crystal	theory	energy from the start [eV]
HfO2: the (−111) surface of monoclinic HfO2 with 1 Cl, 1 O and 3 H added, structure c4ddad	r²SCAN	-5.34
Si: silicon with 3 P added and 4 Si removed, in charge state +1, structure 59b6ed	PBEsol	-0.31